Task: estimate the r²SCAN+rVV10 result for a surface Ga atom (bonded to 3 O, and to Cl of the adsorbate; 0.1 Å below the adsorbate-free surface's top heavy atom; one of 2 alike) beside the adsorbed product of the step TiCl4 → TiCl3* + Cl* on bare β-Ga2O3(010) (coverage 0.73 per nm²) (remark: the surface is metastable, as it has a lower form; the product may have lower forms).
Answer: minimum bond distance r_min(Ga–O) 1.80 Å, maximum Ga–O bond length 1.86 Å and length of the Ga-Cl bond to the adsorbed species 2.38 Å